First-principles data

PBEsol predicts that Cd substituting for Rh (site 2 of 2) in NbRh (space group Pmma) (8.33% Cd) has a D(E) averaged from about 0.4 eV below to about 0.4 eV above EF of 0.860 states/eV per atom.
r²SCAN gives tetragonal Al3Ru4W (space group #139) a D(E) averaged from about 0.4 eV below to about 0.4 eV above EF of 0.341 states/eV per atom.
WC gives monoclinic Pt7CuBa4 (space group #10) (far pair) a D(E) averaged from about 0.4 eV below to about 0.4 eV above EF of 0.453 states/eV per atom.
HSE06 gives monoclinic Hf3PdCoSi4 (space group #8) a D(E) averaged from about 0.4 eV below to about 0.4 eV above EF of 0.334 states/eV per atom and an E_mix (ref. Co2Hf3Si4 and Pd2Hf3Si4, both C2/m) of 17.97 meV/atom.
MGGAC gives hafnium-site niobium (Nb(Hf)) in monoclinic HfTe3 (space group #11) (1 in 8) a D(E) averaged from about 0.4 eV below to about 0.4 eV above EF of 0.239 states/eV per atom.
AM05 gives Co substituting for Ir in Sc2Ir (space group Fd-3m) (1 in 8) a D(E) averaged from about 0.4 eV below to about 0.4 eV above EF of 0.841 states/eV per atom.
r2SCAN+SOC gives the neutral palladium vacancy (V(Pd)) in orthorhombic CuPd2Ca2 (space group #71) (30-atom cell) a D(E) averaged from about 0.4 eV below to about 0.4 eV above EF of 0.357 states/eV per atom.
PBEsol predicts that rhodium-site ruthenium (Ru(Rh)) in cubic RhMn4Ta (space group #216) (1 in 4) (remark: doubtful: the average over energy may be far from the value at the Fermi level itself, and can even change the other way) has a D(E) averaged from about 0.4 eV below to about 0.4 eV above EF of 1.222 states/eV per atom.
r²SCAN predicts that strontium-site zirconium (Zr(Sr)) (next to 10 Ag and 8 Zn) in orthorhombic Zn5Ag5Sr2 (space group #47) (1 in 4) has a D(E) averaged from about 0.4 eV below to about 0.4 eV above EF of 0.460 states/eV per atom.
rSCAN gives orthorhombic SnSi5C4Ge2 (space group #25) a D(E) averaged from about 0.4 eV below to about 0.4 eV above EF of 0.105 states/eV per atom.
HSE06 predicts that Co substituting for Ni in BaIrNiSi2 (space group I-4m2) (1 in 5) has a D(E) averaged from about 0.4 eV below to about 0.4 eV above EF of 0.329 states/eV per atom.
r²SCAN predicts that manganese-site iron (Fe(Mn)) in triclinic MnTa2Se4 (space group #2) (1 in 4) has a D(E) averaged from about 0.4 eV below to about 0.4 eV above EF of 0.297 states/eV per atom, a DOS spin polarization near EF of 6.75 %, a net μ_spin per cell of 0.887 Bohr magnetons and a largest local magnetic moment (spin contribution) of 4.340 Bohr magnetons.
r2SCAN+SOC predicts that a substitutional lead dopant (Pb(Sn)) in diamond cubic Sn (1 in 32) has a D(E) averaged from about 0.4 eV below to about 0.4 eV above EF of 0.072 states/eV per atom.
r2SCAN+D3(BJ)-ATM predicts that a neutral carbon-on-germanium antisite defect (C(Ge)) (site 2 of 3) in orthorhombic Ge3Si6C (space group #44) (50-atom cell) (remark: doubtful: the average over energy may be far from the value at the Fermi level itself, and can even change the other way) has a D(E) averaged from about 0.4 eV below to about 0.4 eV above EF of 0.046 states/eV per atom.
r2SCAN+SOC gives rhombohedral Al2PAs (space group #166) a D(E) averaged from about 0.4 eV below to about 0.4 eV above EF of 0.276 states/eV per atom.
LDA predicts that Nb substituting for Co in Co2AlSi2 (space group P-3m1) (1 in 12) has a D(E) averaged from about 0.4 eV below to about 0.4 eV above EF of 0.324 states/eV per atom.
BEEF-vdW predicts that a neutral Nb vacancy in Nb2Pd9Zn (space group P4/mmm) (24-atom cell) has a D(E) averaged from about 0.4 eV below to about 0.4 eV above EF of 0.674 states/eV per atom.
HSE06 gives monoclinic Sn5Ge3Si4 (space group #6) a D(E) averaged from about 0.4 eV below to about 0.4 eV above EF of 0.045 states/eV per atom.
r²SCAN gives the neutral titanium vacancy (V(Ti)) (site 2 of 3) in rhombohedral Al2Mo2Ti3C3 (space group #160) (40-atom cell) a D(E) averaged from about 0.4 eV below to about 0.4 eV above EF of 0.444 states/eV per atom.
r²SCAN gives the neutral platinum vacancy (V(Pt)) (next to 6 In, 4 Pd and 2 Pt) in monoclinic InPdPt (space group #12) (36-atom cell) a D(E) averaged from about 0.4 eV below to about 0.4 eV above EF of 0.351 states/eV per atom.
HISS gives the neutral lanthanum vacancy (V(La)) in tetragonal In5RuLa (space group #123) (28-atom cell) a D(E) averaged from about 0.4 eV below to about 0.4 eV above EF of 0.413 states/eV per atom.
PBEsol predicts that the neutral tin vacancy (V(Sn)) (8-fold site) in orthorhombic Sn5Nb (space group #51) (24-atom cell) has a D(E) averaged from about 0.4 eV below to about 0.4 eV above EF of 0.534 states/eV per atom.
LDA gives magnesium-site lead (Pb(Mg)) (14-fold site) in tetragonal AgMg3Ba4 (space group #123) (1 in 12) a D(E) averaged from about 0.4 eV below to about 0.4 eV above EF of 0.848 states/eV per atom.
r²SCAN gives the neutral antimony vacancy (V(Sb)) (next to 2 Ga and 2 In) in orthorhombic Ga3InAs2Sb2 (space group #25) (32-atom cell) a D(E) averaged from about 0.4 eV below to about 0.4 eV above EF of 0.118 states/eV per atom.
LDA predicts that the neutral titanium vacancy (V(Ti)) in triclinic Ti2Zr2Se5Te3 (space group #1) (36-atom cell) has a D(E) averaged from about 0.4 eV below to about 0.4 eV above EF of 0.377 states/eV per atom.
HSE06 predicts that nickel-site manganese (Mn(Ni)) (next to 8 Al, 5 Ni and 1 Ru) in orthorhombic Al6Ni3Co2Ru (space group #25) (1 in 6) has a D(E) averaged from about 0.4 eV below to about 0.4 eV above EF of 0.216 states/eV per atom, a DOS spin polarization near EF of 16.36 %, a net μ_spin per cell of 7.973 Bohr magnetons and a largest local magnetic moment (spin contribution) of 3.868 Bohr magnetons.
PBEsol gives neutral hydrogen in an interstitial position (H(i)) in tetragonal BiScSe (space group #129) (24-atom cell) a D(E) averaged from about 0.4 eV below to about 0.4 eV above EF of 0.476 states/eV per atom.
r²SCAN predicts that tetragonal Sc4Ge2Sb (space group #122) has a D(E) averaged from about 0.4 eV below to about 0.4 eV above EF of 0.736 states/eV per atom.
PBEsol gives tetragonal InAu2Hf2 (space group #136) a D(E) averaged from about 0.4 eV below to about 0.4 eV above EF of 0.545 states/eV per atom.
HSE06+D3(BJ) gives hexagonal CdTa11S24 (space group #189) a D(E) averaged from about 0.4 eV below to about 0.4 eV above EF of 0.383 states/eV per atom.
optB88-vdW predicts that gallium-site mercury (Hg(Ga)) in rhombohedral GaInAg2Ca4 (space group #166) (1 in 4) has a D(E) averaged from about 0.4 eV below to about 0.4 eV above EF of 0.644 states/eV per atom.
AM05 gives tetragonal Ga2Zn6Y (space group #123) a D(E) averaged from about 0.4 eV below to about 0.4 eV above EF of 0.250 states/eV per atom.